A C atom (in C3H9HfO3; bonded to 3 H and O; C-O 1.45 Å) of reacted Hf(OMe)4 (split into C3H9HfO3 (on O and Si) and CH3O (on Si)) on dehydrated amorphous SiO2 with strained, exposed Si sites and 1.4 free OH/nm² (0.69 nm⁻² coverage) was studied in HSE06 ΔSCF on r2SCAN+rVV10 geometries (remark: not checked against measurements; one small patch, and a learned potential made the glass; the surface is metastable, as it has a lower form; other products may be lower), where its C 1s BE shift referenced to C with 3 H and one O as bonded neighbours in Hf(OMe)4 vapour equals 0.83 eV.
Within r2SCAN+rVV10//rev-vdW-DF2, the reaction Ru(Me-amd)2(CO)2(g) + 6 AlH3(N(CH3)3)(g) → RuAl6(s) + 6 N(CH3)3(g) + 2 CH3CHNCH3(g) + CH3NCH2(g) + 2 CO(g) + 7 H2(g) + NH3(g) (Me-amd: N,N'-dimethylacetamidinate) (remark: this method missed its lab check, putting depositions too far uphill) is found to have a ΔE_rxn (electronic) of 0.34 eV, a Gibbs reaction energy at 200 °C, all gases at 1 bar each of -7.39 eV, a Gibbs reaction energy at 300 °C, all gases at 1 bar each of -8.92 eV and a Gibbs reaction energy at 400 °C, all gases at 1 bar each of -10.46 eV.
An In atom (bonded to 6 O at 2.11 to 2.32 Å) (the higher in coupling of 2 such) in a-InGaZnO4 at a low density of 5.53 g/cm³ (defect-free, melt-quenched sample 5) was studied in HSE06 on r2SCAN geometries (remark: such values missed their lab check, which had only other elements; a learned potential made the glass; the sign means little, as η is near 1), where its ¹¹⁵In nuclear quadrupole coupling constant (C_Q) equals 147 MHz.
Within DFT-HSE06, niobium substituting for hafnium neighboring a vacant oxygen site in monoclinic HfO2 (O site, CN = 4 (Hf), d_avg = 2.20 Å, M = 1 μB (q = 0), 2 μB (q = -1)) (remark: such energies were too low in their lab check) is found to have a vertical emission energy for radiative capture of an electron by the defect in charge state 0 of 0.32 eV and an E_abs for electron photoemission to the conduction band from q = -1 (vertical) of 1.91 eV.
Cu2Al3 [P-3m1] (0.2 at.% excess Al) was studied in r2SCAN + dilute-defect thermodynamics (remark: this method missed its lab check on diffusion in compounds), where its c-axis effective activation energy for diffusion mediated by Al vacancies at 300 °C, E_f + Em equals 1.39 eV and its c-axis effective activation energy for diffusion mediated by Al interstitials at 300 °C, E_f + Em equals 2.09 eV.
Within DFT-HSE06, a substitutional antimony atom neighboring an interstitial nitrogen atom in diamond cubic Si (charge +1, spin 1/2, about Cs symmetry, nucleus: Si with 4 Si at 2.33 to 2.36 Å, 3.72 Å from the atom with the most spin, mean of 2 alike) (remark: sensitive to the k-mesh; the isotropic part lacks core polarization) is found to have a ²⁹Si principal hyperfine coupling constant (smallest in magnitude) of -20.1 MHz, a median-magnitude eigenvalue of A(²⁹Si) of -20.9 MHz and a largest-magnitude principal value of the ²⁹Si hyperfine tensor of -31.5 MHz.
Within DFT-r2SCAN, interstitial O at the coincidence interface of tetragonal WSi2(110) with N-terminated TiN(111) (one solute per 0.71 nm² of interface, lattice-matched at 4:9 surface cells with a 0.2° twist, mismatch strain of 1.2% and 0.4% taken up by TiN) (remark: not checked against measurements; an idealized interface, with no sites tried inside the TiN) is found to have an EFS^seg, bulk WSi2 interstitial site to WSi2 fracture surface (negative if bound) of -5.95 eV.
In in place of one Rh atom 0.5 Å below the Si-terminated MnP-type RhSi(011) surface (axes b < a < c, In relaxes off the site) was studied in r2SCAN+rVV10 on rescaled rev-vdW-DF2 geometries (remark: the same calculation in rev-vdW-DF2 missed its lab check on pure metals; reference state: a whole plane shifted sideways, so it may depend on the slab's size), where its energy of the impurity at this site relative to the same kind of site 3.3 Å deep (negative means more stable here) equals -1.24 eV.
Within RPBE//r2SCAN+rVV10, the reaction Bi (adatom) + Ge (top layer) → Bi (top layer) + Ge (adatom) (an adatom's exchange into the top layer) on clean Ge(001) 2×1 (2.56 nm² supercell) (remark: not checked against measurements) is found to have an E_rxn of 0.00 eV.
Within rev-vdW-DF2//r2SCAN+rVV10, Si(OEt)4 adsorbed on hydroxylated wurtzite ZnO(10-10), with 3.0 terminal OH, 3.0 bridging OH and 3.0 H2O per nm² (undissociated, 0.75 molecules/nm²) (remark: not checked against measurements) is found to have an adsorption energy, defined as E(adsorbate/surface) − E(surface) − E(free adsorbate) of -0.81 eV.
Within transition-state theory on r2SCAN+rVV10, the reaction C2F3O2* → C2F3O* + O* at a full inhibitor layer of CF3COOH (bound by CF3COOH → C2O2F3* + ½ H2; 6.3 per nm²) on bare Ru(0001) (1.57 nm² cell) (remark: this method missed its lab check on layers' densities and losses; the products may lie far above their lowest places) is found to have a log10(k_−1/s⁻¹) for the reverse step at 250 °C of 9.0.
Within r2SCAN+rVV10, the reaction GeH4(g) → GeH3* + H* (dissociative adsorption) at the two atoms of one dimer (bare Ge and bare Ge) on clean Si0.5Ge0.5(001)-(2×1) surface, pseudomorphically strained to Si (−2.0% strain) (2.36 nm² supercell) (remark: not checked against measurements; one random arrangement of the alloy) is found to have a binding energy before reaction (negative if bound) of -0.37 eV and a ΔE_rxn from the separated reactants to the product of -1.66 eV.
Within rev-vdW-DF2, the reaction ring-C6* → chain-C6* on Si-terminated tetragonal WSi2(112) (chain-C6: a chain of bare carbon atoms, ring-C6: a ring of bare carbon atoms) (remark: not checked against measurements; the surface itself rearranges; a pose that displaces a surface atom is lower) is found to have a ΔEr (each adsorbed species calculated separately) of -1.83 eV.
Al-terminated Al3Ta(110) with an adlayer of F atoms (supercell area of 1.4 nm²) was studied in rev-vdW-DF2 (remark: not checked against measurements), where its E_form per adsorbate (mean, 0.7 nm⁻², F2(g) reference) equals -4.40 eV, its E_form per adsorbate (mean, 4.3 nm⁻², F2(g) reference) equals -4.42 eV, its E_form per adsorbate (mean, 6.5 nm⁻², F2(g) reference) equals -4.40 eV and its E_form per adsorbate (mean, 8.6 nm⁻², F2(g) reference) equals -4.39 eV.
Within r2SCAN+rVV10, the reaction CF3C2H4SH → C3H4F3S* + H* (by S-H scission) on clean copper (111) surface (surface cell area 0.88 nm²) is found to have a S–H separation at the saddle point for the bond that breaks of 1.67 angstrom, a lower bound on the saddle-point imaginary frequency of 911 1/cm and a ZPE(TS) − ZPE(separated reactants) of -0.13 eV.
S_P at the (110) APB in InP [F-43m] (after in-plane rigid-body translation from the ideal configuration, in the +1 charge state) was studied in PBEsol on r2SCAN geometries (remark: not checked against measurements), where its ΔE_seg (site adjacent to the fault plane, nearest position, negative = segregation favored) equals 0.561 eV and its ΔE_seg (most favorable site near the fault, negative = segregation favored) equals -0.056 eV.
Within ωB97M-V with measured sublimation enthalpies and rev-vdW-DF2's formation energy of the solid, MoCl4(g) + 6 SiH2I2(g) → MoSi2(s) + SiCl4(g) + 3 SiI4(g) + 6 H2(g) (remark: this method missed its lab check) is found to have a ΔH(298 K) of reaction of -5.33 eV.
the aqueous half-reaction [MoO2F(OH)(H2O)2] + e⁻ ⇌ [MoOF(OH)3]⁻ + H2O was studied in r2SCAN-D4/SMD//B3LYP-D4 with 12 explicit outer waters (remark: the method's mean absolute error on like measurements is 0.30 V), where its standard electrode potential vs SHE equals -0.47 V.
Within r2SCAN+rVV10, wurtzite GaN alloyed with In at 33.3% of the cation sites ((0001) film, equibiaxial strain 0%, one SQS realization (Ga32In16N48), single polarization domain) (remark: this method missed its lab check) is found to have an out-of-plane d33,f of a substrate-clamped film of 2.99 pm/V.
Within vdW-DF2, InCl3 adsorbed on the clean NiSi(010) surface, indexed in the Pnma setting with b shortest (coverage 0.89 per nm², reacted: split into In (on Ni) and 3 × Cl (on Si), 3 In-Cl bonds opened) (remark: not checked against measurements; the thin slab distorts; counts from the monomer, though the vapour can be largely dimers; the surface is metastable, as it has a lower form; other products may be lower) is found to have an adsorption energy with surface reaction, referenced to the gas-phase molecule (exothermic negative) of -3.10 eV.
Within RPBE, C2H4 adsorbed on bare Mo(110) (coverage 0.89 per nm², intact) (remark: at best metastable, as a reacted form is lower in r2SCAN+rVV10) is found to have a shortest C-Mo bond length between adsorbate and surface of 2.20 angstrom.
the fragmentation of gaseous SiF3(NH2) into SiF3 and NH2⁻ upon electron capture was studied in CCSD(T)//ωB97X-D3(BJ) (remark: not checked against measurements), where its thermodynamic energy threshold E_thr at 0 K equals 4.39 eV.
Within ωB97X-D3(BJ), the reactant complex of the gas-phase ligand exchange WOCl4 + Al(N(CH3)2)3 → WO(N(CH3)2)Cl3 + Al(N(CH3)2)2Cl (multiplicity = 1) is found to have a r_Al–Cl (bond formed during the reaction) of 3.67 angstrom and a Mayer bond order of the Al–Cl bond formed in the reaction of 0.00.
Within scalar-relativistic Hartree-Fock, an isolated neutral Tc–Tl atom pair (lowest-lying state found, central collision (b = 0), energy in the centre-of-mass frame) (remark: not checked against measurements) is found to have a classical turning point at 300 eV of 0.992 angstrom, a classical turning point at 1000 eV of 0.746 angstrom and a classical turning point at 3000 eV of 0.545 angstrom.